Calculated properties

- KZnP (space group P63/mmc), +2% biaxial strain in the (0001) plane: DFT (PBE) computed E_g 0.80 eV